First-principles data

RbNa5As2 (Immm), +0.5% biaxial strain in the (010) plane; r2SCAN; strain energy 0.120 meV atom⁻¹; direction-averaged in-plane stress σip (positive for tension) 0.184 GPa
NiPtAu2Ag4 (Pm), -1.5% (001) biaxial strain; EAM (force field); strain energy 5.439 meV atom⁻¹; direction-averaged in-plane stress σip (positive for tension) -3.801 GPa
CoPt7 (Fm-3m), -1% biaxial strain in the (001) plane; SevenNet-0 (machine-learned potential); strain energy 1.391 meV atom⁻¹; direction-averaged in-plane stress σip (positive for tension) -1.502 GPa
W2Mo2S5Te3 (P3m1), -2.4% [11-20] uniaxial strain; rev-vdW-DF2; strain energy 7.332 meV atom⁻¹; applied uniaxial stress (σ > 0 for tension) -4.840 GPa
Ca2MoSeO8 (I-4), +5.4% shear strain between [110] and [001]; r2SCAN; strain energy 4.641 meV atom⁻¹; σ_shear 2.133 GPa
Ge2Si3 (Imma), +1% (010) biaxial strain; PBEsol; strain energy 2.354 meV atom⁻¹; direction-averaged in-plane stress σip (positive for tension) 1.845 GPa
Si (Ia-3), -1.5% uniaxial strain along [110]; spline MEAM (force field); strain energy 3.426 meV atom⁻¹; applied uniaxial stress (σ > 0 for tension) -4.157 GPa
Sn3Ge4Si3 (Imm2), +0.75% (001) biaxial strain; SevenNet-0 (machine-learned potential); strain energy 0.562 meV atom⁻¹; direction-averaged in-plane stress σip (positive for tension) 0.447 GPa
MoO3-II (P21/m), -1.5% biaxial strain in the (001) plane, other dimensions held; LDA; strain energy 6.453 meV atom⁻¹; direction-averaged in-plane stress σip (positive for tension) -6.085 GPa
CuAg5 (Cmmm), +1.5% biaxial strain in the (001) plane; SevenNet-l3i5 (machine-learned potential); strain energy 1.517 meV atom⁻¹; direction-averaged in-plane stress σip (positive for tension) 0.884 GPa
C16H4Cl4N4 (P-1), +1% (001) biaxial strain; r²SCAN+rVV10; strain energy 0.101 meV atom⁻¹; direction-averaged in-plane stress σip (positive for tension) 0.151 GPa
Cd7Se3Te4 (R3m), +1.2% shear, axes [1-100] and [0001]; SevenNet-0 (machine-learned potential); strain energy 0.139 meV atom⁻¹; σ_shear 0.111 GPa